Calculated properties

monoclinic Rb2Cu9S6 (C2) | a learned potential, which relaxed it where DFT didn't | V (MLIP-relaxed) 17.25 Å³ per atom | formation energy of the structure optimised solely with a machine-learnt potential -0.485 eV per atom | energy above hull (E_hull) from relaxation with only a machine learning interatomic potential 26 meV atom⁻¹
rhombohedral SrMo2N3 (R3m) | a learned potential, which relaxed it where DFT didn't | V (MLIP-relaxed) 11.42 Å³ per atom | formation energy of the structure optimised solely with a machine-learnt potential -0.504 eV per atom | energy above hull (E_hull) from relaxation with only a machine learning interatomic potential 184 meV atom⁻¹
tetragonal TiMo4B2Sb (I4/mcm) | a learned potential, which relaxed it where DFT didn't | V (MLIP-relaxed) 13.60 Å³ per atom | formation energy of the structure optimised solely with a machine-learnt potential -0.282 eV per atom | energy above hull (E_hull) from relaxation with only a machine learning interatomic potential 130 meV atom⁻¹
tetragonal CsWPt5Tl2 (P4/mmm) | a learned potential, which relaxed it where DFT didn't | V (MLIP-relaxed) 22.08 Å³ per atom | formation energy of the structure optimised solely with a machine-learnt potential -0.192 eV per atom | energy above hull (E_hull) from relaxation with only a machine learning interatomic potential 30 meV atom⁻¹
tetragonal ScZrV2Ge2 (P4mm) | a learned potential, which relaxed it where DFT didn't | V (MLIP-relaxed) 16.86 Å³ per atom | formation energy of the structure optimised solely with a machine-learnt potential -0.682 eV per atom | energy above hull (E_hull) from relaxation with only a machine learning interatomic potential 14 meV atom⁻¹
triclinic CsCuPtBr6 (P1) | the learned potential PET-MAD, at its own relaxed structure and not DFT's | V (MLIP-relaxed) 31.68 Å³ per atom | formation energy of the structure optimised solely with a machine-learnt potential -0.767 eV per atom | energy above hull (E_hull) from relaxation with only a machine learning interatomic potential 46 meV atom⁻¹
rhombohedral Al2Mo3O12 (R32) | a learned potential, which relaxed it where DFT didn't | V (MLIP-relaxed) 14.63 Å³ per atom | formation energy of the structure optimised solely with a machine-learnt potential -2.348 eV per atom | energy above hull (E_hull) from relaxation with only a machine learning interatomic potential 58 meV atom⁻¹
rhombohedral Bi2SnS4 (R3m) | a learned potential, which relaxed it where DFT didn't | V (MLIP-relaxed) 25.07 Å³ per atom | formation energy of the structure optimised solely with a machine-learnt potential -0.316 eV per atom | energy above hull (E_hull) from relaxation with only a machine learning interatomic potential 61 meV atom⁻¹
tetragonal Mg4Cu3Bi4 (P-42m) | a learned potential, which relaxed it where DFT didn't | V (MLIP-relaxed) 21.97 Å³ per atom | formation energy of the structure optimised solely with a machine-learnt potential -0.161 eV per atom | energy above hull (E_hull) from relaxation with only a machine learning interatomic potential 32 meV atom⁻¹
orthorhombic BaLaAl6 (Amm2) | a learned potential, which relaxed it where DFT didn't | V (MLIP-relaxed) 23.73 Å³ per atom | formation energy of the structure optimised solely with a machine-learnt potential -0.365 eV per atom | energy above hull (E_hull) from relaxation with only a machine learning interatomic potential 33 meV atom⁻¹
hexagonal LaNiIn (P-62m) | a learned potential, which relaxed it where DFT didn't | V (MLIP-relaxed) 22.01 Å³ per atom | formation energy of the structure optimised solely with a machine-learnt potential -0.527 eV per atom | energy above hull (E_hull) from relaxation with only a machine learning interatomic potential -23 meV atom⁻¹
cubic RbMgGaF6 (F-43m) | a learned potential, which relaxed it where DFT didn't | V (MLIP-relaxed) 13.30 Å³ per atom | formation energy of the structure optimised solely with a machine-learnt potential -3.286 eV per atom | energy above hull (E_hull) from relaxation with only a machine learning interatomic potential 52 meV atom⁻¹